Computed values

PBEsol ΔSCF on r2SCAN+rVV10 geometries gives a surface Ru atom (bonded to 9 Ru, and to O and C of the adsorbate; 1.2 Å below the adsorbate-free surface's top heavy atom; one of 2 alike) beside intact adsorbed RuCpEt(CO)2 on Ru(0001)-p(2×2)-O (θ = 1/4, hcp sites) (adsorption density 0.99 nm⁻²) (remark: its lab check passed, but had no case like this; at best metastable, as a reacted form is lower) a Ru 3d5/2 core-level binding energy relative to E_F (calibrated against one experimental peak) of 279.82 eV and a Ru 3d5/2 binding energy shift relative to the substrate peak of -0.17 eV.

r2SCAN meta-GGA gives an O atom (bonded to 4 In; to 3 In without the defect; 3.28 Å from the defect) at interstitial H (charge -1; as a hydroxyl; nearest metals In at 2.6 Å, In at 2.6 Å, In at 2.8 Å, In at 2.9 Å and In at 3.0 Å) in In₂O₃ in the amorphous phase (remark: such values missed their lab check; a learned potential made the glass; it may ionize in a larger cell; metals trap two of the electrons, and in HSE06 such forms are almost never as stable as charge +1; includes a lasting rearrangement of the glass) an electric quadrupole coupling constant C_Q of the O-17 nucleus of 2.10 MHz and a quadrupolar asymmetry parameter η_Q of 0.46.

ωB97M-V/SMD//B3LYP-D4 gives the aqueous cleavage of the Si-H bond of Si(OSiH3)(SiH3)2-H (a cluster model of silicon's native oxide) by F⁻ (plus 3 explicit H2O, etchant conc. 1 M, proceeding associatively) (remark: this method missed its lab check; the change with temperature is unreliable) an effective activation Gibbs energy at 80 °C (maximum rise above the lowest preceding minimum, reactants included) of 99.5 kJ mol⁻¹ and a log10(k_Eyring/s⁻¹) per bond at 80 °C with 1 mol/L etchant of -1.9.

HSE06-D3(BJ)//r2SCAN+rVV10 predicts that the etch step *OH + *OH → *O + H2O(g) (H2O forming from OH and a neighbouring OH; once the site has reacted with 2 HCl) on bare (101̄0) face of hexagonal wurtzite ZnO (1.34 nm² surface cell) (remark: not checked against measurements; a better way to the gas may need less) has an energy of the desorbed gaseous product relative to its adsorbed state of 1.23 eV.

r2SCAN with HSE06 band edges + a polaron self-interaction correction gives interstitial Na in Pb2ZrTiO6 (R3m) (remark: a lower state may be missing) a zero-phonon line for hole capture in charge state 0 of 3.29 eV, an E_rel (h⁺ capture at q = 0) of 0.73 eV, a mean energy of the phonons coupled to hole capture by a centre of charge 0 of 79 meV, a classical hole capture barrier (q = 0) of 2.23 eV and a spectral width of the emission at room temperature (h⁺ capture, initial q = 0) of 0.59 eV.

r2SCAN+rVV10 gives the band of the antisymmetric N-C stretch of CH3 bonded to N (mixed with the skeletal bend at Hf bonded to three N and Si; rock of CH3 bonded to N; 3 modes per cell) at the reacting site after the step Si-H* + Hf(NMe2)4 → Si-Hf(NMe2)3* + HNMe2 on H-passivated Si₀.₅Ge₀.₅(100)-2×1 surface with one H atom per dimer atom (cell area 1.2 nm²) (remark: one random arrangement of the alloy; the product may have lower forms) an average interatomic distance in the bonds that stretch of 1.447 angstrom, a Cartesian harmonic force constant k coupling the two atoms along their bond of 20.6 eV/Å² and a contribution of the assigned motion to the band of 56 %.

B3LYP-D4/C-PCM predicts that the second intermediate in the aqueous cleavage of the Si-O bond of Si(NHSiH3)(OSiH3)(OH)-OSiH3 (a cluster model of silicon oxynitride) by acid hydrolysis with H3O⁺ (3 further explicit waters, etchant at 1 mol/L, associative path; at this point: adduct) has a Si-O bond distance (bond to the leaving group) of 1.708 angstrom.

RPBE ΔSCF on r2SCAN+rVV10 geometries predicts that an O atom (in C4FeO4; bonded to C; one of 4 alike) of reacted Fe(CO)5 (split into C4FeO4 (on Cu) and CO (on Cu)) on Cu(111) (clean surface) (adsorption density 1.14 nm⁻²) (remark: its lab check passed, but had no case like this; other products may be lower) has an O 1s core-level binding energy relative to E_F (calibrated against one experimental peak) of 531.59 eV.

ωB97X-D3(BJ) gives gaseous SnCl2(OH) (name: dichloro(hydroxo)tin) a min. Sn-Cl distance (centre to ligand) of 2.315 angstrom, a max. central atom-ligand distance d(Sn-Cl) of 2.330 angstrom, a Sn–O distance of 1.957 angstrom, a bond angle ∠(Cl–Sn–Cl) of 109 degrees, a smallest angle subtended at tin by its chlorine and oxygen neighbours of 105 degrees and a maximum bond angle θ(Cl-Sn-O) of 106 degrees.

DFT (PBEsol) gives anatase-type TiO₂ with Ti-site co-doping by 4 Sc and 4 Ta per 8 formula units (lowest-energy configuration found, relaxed to zero stress, space group P2/c, parent anatase axes with a ≤ b, single domain at 0 K and constant strain) (remark: the same calculation in r2SCAN+rVV10 missed its lab check) an average total (electronic + ionic) dielectric constant of 15.6, a static dielectric tensor component ε_aa of 16.4, an ε_b(0) of 16.4 and a static dielectric tensor component ε_cc of 14.2.

r2SCAN + a Boltzmann size-effect model predicts that CrB-type VB (Cmcm, No. 63) ((101) single crystal, transport along [101̄], fully diffuse surface scattering (p = 0)) (remark: not checked against measurements; its bulk resistivity comes from a calculation that missed its lab check) has a resistivity at 295 K for a film thickness of 5 nm of 23.7 μΩ-cm, a resistivity at 295 K for a film thickness of 10 nm of 17.6 μΩ-cm and a resistivity at 295 K for a film thickness of 20 nm of 14.3 μΩ-cm.

transition-state theory on r2SCAN+rVV10 predicts that the reaction Mo(CO)6 → Mo(CO)5* + CO* at a full inhibitor layer of butylphosphonic acid (bound by BuPO3H2 → PC4H10O3* + ½ H2; 5.9 per nm²), less one molecule per cell, on bare Mo(110) (1.54 nm² cell, gas at 10 Pa) (remark: not checked against measurements; from a constrained structure, not a true saddle; the final products' energy is unknown; the reference layer relaxed to a lower form; with estimated vibrations) has a log10(r_net / s⁻¹) per site at 150 °C, competing reactions neglected of -81.2, a log10(r_net / s⁻¹) per site at 250 °C, competing reactions neglected of -66.4 and a log10(r_net / s⁻¹) per site at 350 °C, competing reactions neglected of -56.3.

ωB97M-V/C-PCM//B3LYP-D4 with no outer waters and a literature proton hydration energy gives the loss of H⁺ from the C₉H₈NO⁺ cation to give neutral C₉H₇NO in water (ligand, in any protonation state: 8-hydroxyquinolinate) (remark: the same calculation in ωB97M-V/SMD missed its lab check) an acid dissociation constant (pKa) at 25 °C of -0.3.

r2SCAN+rVV10 predicts that hydroxylated monoclinic HfO₂(1̄11) with terminal and bridging OH coverages of 2.3 and 2.3 per nm², in which 1.5 OH per nm² have been replaced by F (1.31 nm² surface cell) (remark: from a provisional projection) has an average F–Hf ICOHP of added F bonded to 1 Hf of -6.17 eV and an ICOBI bond index of the F–Hf bonds, averaged over added F with Hf coordination number 1 of 0.69.

B2GP-PLYP-D3(BJ)//ωB97X-D3(BJ) gives gas-phase Mg(NCO)⁺ production via e⁻ + Mg(NCO)₂ → Mg(NCO)⁺ + NCO + 2e⁻ (remark: not checked against measurements) a thermodynamic energy threshold E_thr at 0 K of 12.64 eV.

rev-vdW-DF2 predicts that the elementary step cyclo[C(CH₂CH₃)(SiCl₂)CHCHCHCH]* → C5H4Et* + SiCl₂* on the NiSi(111) surface terminated by both nickel and silicon (remark: this method missed its lab check; a lower path, on which other bonds change too, may exist; a much lower path may exist) has a barrier height from the adsorbed reactant to the transition state of 1.65 eV.